Simulation summary

Formula  Symmetry  Functional  Reflectivity at 450 nm [%]  Reflectivity at 550 nm [%]  Reflectivity at 633 nm [%]  Reflectivity at 650 nm [%]
Ca4IrZn  C2/c  r2SCAN  49  60  63  63
IrGaGe  F-43m  r2SCAN  54  44  57  63
Pd3Au3Zn2  P-62m  r2SCAN  54  56  57  57
LaScNi2  R-3m  r2SCAN  52  58  64  63
Ti2PtAs2  P6_3/mmc  r2SCAN  38  49  51  51
HfOsGe  P-62m  r2SCAN  48  47  40  39
Sc4RhAu3  Pmmm  r2SCAN  28  33  49  52
HoHg3  P6_3/mmc  r2SCAN  60  66  73  74
CuAg2Ga8  Immm  r2SCAN  81  80  80  81
Zr2NiN  Cmcm  r2SCAN  45  47  50  52
Tm2In  P6_3/mmc  r2SCAN  44  48  56  57
Ca4IrGa3  Pmm2  r2SCAN  44  53  52  52
CaSc4Au5  P4/mmm  r2SCAN  29  36  51  53
RhPt2Ge4  R-3m  r2SCAN  51  48  52  55
YbPt2Si2  I4/mmm  r2SCAN  41  55  62  63
B2 NpTe  -  r2SCAN+rVV10  35  33  31  31
LaRh3Sb  Cmcm  r2SCAN  53  52  53  53
Sr2ZnIn4Ga3  P-4m2  r2SCAN  62  61  60  60
Ba2In2Sn3  C2/m  r2SCAN  59  57  59  59
NbO2  C2  r2SCAN  18  23  21  22
Mg2B  R-3m  r2SCAN  84  84  84  83
Sc2Pt5Al  Pbam  r2SCAN  56  60  58  58
Ca4In3Ga  P4/mmm  r2SCAN  57  60  70  70
SrCaSi  P-62m  r2SCAN  46  49  51  51